First-principles data

| formula | symmetry | case | functional | remark | result |
|---|---|---|---|---|---|
| Ga2CdGeO6 | C2/c | - | DFT (PBEsol) | doubtful | hole eff. mass (directional harmonic avg.) 7.765 m_e |
| Cu2GeSSe2 | Cmc21 | - | BLYP | doubtful: the gap is so narrow that the bands may be inverted | hole eff. mass (directional harmonic avg.) 1.632 m_e |
| Li2AlGaSeTe3 | P1 | - | DFT (r2SCAN) | - | hole eff. mass (directional harmonic avg.) 0.461 m_e; modulus of rigidity (Hill average) 15.62 GPa; Young's modulus (Voigt–Reuss–Hill average) 40.38 GPa; maximum zone-centre vibrational frequency of the computational cell 343.9 cm-1; E_mix (ref. Li2Al2SeTe3 and Li2Ga2SeTe3, both C2) 0.507 meV/atom; Poisson's ratio (Voigt–Reuss–Hill average) 0.292 |
| LaAlWO6 | P312 | - | hybrid DFT (HSE06) | doubtful | hole eff. mass (directional harmonic avg.) 1.534 m_e |
| Ga2InScO6 | Imm2 | - | DFT (r2SCAN) | doubtful | hole eff. mass (directional harmonic avg.) 3.014 m_e |
| Cs2I3BrF2 | I4mm | - | hybrid DFT (HSE06) | - | hole eff. mass (directional harmonic avg.) 1.567 m_e; E_mix (ref. CsI2F and CsBr2F, both P4/mmm) -29.13 meV/atom |
| Na3Ba3PBi2 | P-62m | - | DFT (r2SCAN) | - | hole eff. mass (directional harmonic avg.) 0.263 m_e |
| Mo3S2Se4 | Cm | 2D form, 2-layer slab | DFT (r2SCAN) | - | hole eff. mass (directional harmonic avg.) 1.203 m_e |
| CaSrGe | F-43m | - | DFT (r2SCAN) | - | hole eff. mass (directional harmonic avg.) 0.629 m_e |
| RbLi2BiCl6 | R-3 | - | DFT (PBEsol) | - | hole eff. mass (directional harmonic avg.) 3.130 m_e; modulus of rigidity (Hill average) 7.56 GPa; Young's modulus (Voigt–Reuss–Hill average) 19.41 GPa; stiffness matrix element C11 31.52 GPa; stiffness matrix element C12 10.49 GPa |
| Bi2Cu2O2SSe | P4mm | - | r2SCAN+rVV10 | - | hole eff. mass (directional harmonic avg.) 0.645 m_e |
| Zn3TeSe2 | I212121 | - | DFT (PBEsol) | doubtful | hole eff. mass (directional harmonic avg.) 0.336 m_e |
| HgZn3S2Se2 | Pmm2 | - | DFT (PBEsol) | - | hole eff. mass (directional harmonic avg.) 0.205 m_e |
| BiSbTe2O7 | C2 | - | MVS | doubtful | hole eff. mass (directional harmonic avg.) 1.612 m_e |
| B4AlSb2PAs2 | Imm2 | - | SCAN | - | hole eff. mass (directional harmonic avg.) 0.228 m_e |
| PuBr3-type neodymium tribromide | - | 2D form, 2-layer slab | rVV10 | - | hole eff. mass (directional harmonic avg.) 1.186 m_e; highest spin magnetic moment among all atomic sites 3.047 μ_B |
| ordered Sn0.25Si0.5Ge0.25Se2 | C2 | - | DFT-LDA | doubtful | hole eff. mass (directional harmonic avg.) 0.562 m_e |
| KGeF3 | P21/m | - | DFT (PBEsol) | doubtful | hole eff. mass (directional harmonic avg.) 1.603 m_e |
| NaIBr2 | P63/mmc | - | SCAN+rVV10 | - | hole eff. mass (directional harmonic avg.) 1.575 m_e |
| Li2CdSiS4 | I-4 | - | DFT-LDA | doubtful | hole eff. mass (directional harmonic avg.) 1.357 m_e |
| WSnCdO6 | P42nm | - | GAM | - | hole eff. mass (directional harmonic avg.) 2.174 m_e |
| zircon scandium orthovanadate | - | - | rSCAN | - | hole eff. mass (directional harmonic avg.) 3.530 m_e |
| NaGeF2Br | P21/m | - | hybrid DFT (HSE06) | doubtful | hole eff. mass (directional harmonic avg.) 1.607 m_e |
| plumbous oxide (PbO) | P63mc | 2D form, 2-layer slab | DFT (r2SCAN) | - | hole eff. mass (directional harmonic avg.) 2.830 m_e |
| ScYC3N6 | Cm | - | DFT (r2SCAN) | doubtful | hole eff. mass (directional harmonic avg.) 1.401 m_e |
| Mo4S2Te5Se | Pm | - | r2SCAN+rVV10+SOC | - | hole eff. mass (directional harmonic avg.) 1.603 m_e; E_mix (ref. Mo2STe3 and Mo2SSe3, both Pmn21) 0.520 meV/atom |
| Cu2Sr2SSeF2 | P4mm | - | AM05 | - | hole eff. mass (directional harmonic avg.) 0.775 m_e |
| BeCsCl3 | C2/m | - | DFT (r2SCAN) | - | hole eff. mass (directional harmonic avg.) 4.474 m_e |
| CaO4Cl2 | Ccce | 2D form, 2-layer slab | HISS | doubtful | hole eff. mass (directional harmonic avg.) 6.428 m_e |
| Bi2Sr3Ba3SbCl3 | Cm | - | HISS | - | hole eff. mass (directional harmonic avg.) 0.592 m_e; modulus of rigidity (Hill average) 7.23 GPa; Young's modulus (Voigt–Reuss–Hill average) 18.29 GPa; maximum zone-centre vibrational frequency of the computational cell 135.7 cm-1; E_mix (ref. BaSrSbCl and BaSrBiCl, both R3m) -1.158 meV/atom; Poisson's ratio (Voigt–Reuss–Hill average) 0.264 |
| RbCdInCl6 | P312 | - | DFT (PBEsol) | doubtful | hole eff. mass (directional harmonic avg.) 5.948 m_e |
| ordered CdAs0.75P1.25 | P1 | - | DFT (r2SCAN) | - | hole eff. mass (directional harmonic avg.) 0.611 m_e; E_mix (ref. CdP2 and CdAs2, both Pna21) 21.32 meV/atom |